We ran HISS on an N DB with two Si back bonds near the Si$_{3}$N$_{4}$/Al$_{0.25}$Ga$_{0.75}$N interfaces on the polar faces (2.4 Å into the amorphous Si3N4 from interface 2, the N face, (000-1), of Al0.25Ga0.75N against Si3N4, total charge 0, reaction: N• + H2 → N-H + H) (remark: one path at one site in one model; not checked against measurements) and found that its asymptotic reaction energy (separated reactants to separated products) is 0.23 eV. We ran HSE on a Si dangling bond with three Si back-bonds in the near-interface region of Si(001) covered by HfSiO$_{4}$ (0.6 Å into the Si from interface 1, the upper (001) face of Si against HfSiO4, total charge 0, reaction: Si• + HCl → Si-Cl + H) (remark: one path at one site in one model; not checked against measurements) and found that its asymptotic reaction energy (separated reactants to separated products) is 1.19 eV. When a silicon dangling bond with three oxygen back bonds near the interface between SiO$_{2}$ and the polar surfaces of 4H-SiC (4.6 Å into the amorphous SiO2 from interface 1, the Si face, (0001), of 4H-SiC against SiO2, total charge 0, reaction: Si• + HF → Si-F + H) is calculated with HSE (remark: one path at one site in one model; an end point may not be fully relaxed; not checked against measurements), the asymptotic reaction energy (separated reactants to separated products) is -0.95 eV. When a gallium dangling bond back-bonded to three nitrogen atoms near the interface of SiO$_{2}$ on polar Al$_{0.25}$Ga$_{0.75}$N faces (0.6 Å into the Al0.25Ga0.75N from interface 1, the metal face, (0001), of Al0.25Ga0.75N against SiO2, total charge 0, reaction: Ga• + H2 → Ga-H + H) is calculated with HISS (remark: one path at one site in one model; not checked against measurements), the asymptotic reaction energy (separated reactants to separated products) is 1.07 eV. We ran HISS on a near-interface N dangling bond back-bonded to three Ga atoms in Al$_{2}$SiO$_{5}$/GaN(0001) (1.1 Å into the GaN from interface 2, the N face, (000-1), of GaN against Al2SiO5, total charge 0, reaction: N• + H2 → N-H + H) (remark: one path at one site in one model; the dangling bond's spin starts on another atom; not checked against measurements) and found that its asymptotic reaction energy (separated reactants to separated products) is -0.36 eV. When a Si dangling bond bonded to two Si atoms and one O atom near the SiO$_{2}$/strained Si$_{0.75}$Ge$_{0.25}$(001) interface, Si$_{0.75}$Ge$_{0.25}$ at the in-plane lattice constant of Si (0.7 Å into the Si0.75Ge0.25 from interface 2, total charge 0, reaction: Si• + H2 → Si-H + H) is calculated with RPBE (remark: one path at one site in one model; the same calculation in HSE06 missed its lab check), the asymptotic reaction energy (separated reactants to separated products) is 1.44 eV. When a Ge dangling bond (backed by three Ge) near the interface of GeO2 on Ge(001) (1.5 Å into the Ge from interface 2, total charge 0, reaction: Ge• + HCl → Ge-Cl + H) is calculated with HISS (remark: one path at one site in one model; an end point may not be fully relaxed; not checked against measurements), the asymptotic reaction energy (separated reactants to separated products) is 1.80 eV. When the •Si≡N3 defect near the Si$_{3}$N$_{4}$/GaN(1-100) interface (4.5 Å into the amorphous Si3N4 from interface 1, total charge 0, reaction: Si• + H2 → Si-H + H) is calculated with HISS (remark: one path at one site in one model; not checked against measurements), the asymptotic reaction energy (separated reactants to separated products) is 0.59 eV. When Si dangling bond back-bonded to two Si and one O near the SiO$_{2}$/Si(001) interface (1.2 Å into the Si from interface 1, total charge 0, reaction: Si• + H2 → Si-H + H) is calculated with r2SCAN+rVV10 (remark: one path at one site in one model; the same calculation in HSE06 missed its lab check), the asymptotic reaction energy (separated reactants to separated products) is 1.00 eV. When Si dangling bond back-bonded to two Si and one O near the HfO$_{2}$/Si(001) interface (0.4 Å into the Si from interface 1, the upper (001) face of Si against HfO2, total charge 0, reaction: Si• + HCl → Si-Cl + H) is calculated with HSE (remark: one path at one site in one model; an end point may not be fully relaxed; not checked against measurements), the asymptotic reaction energy (separated reactants to separated products) is 0.75 eV.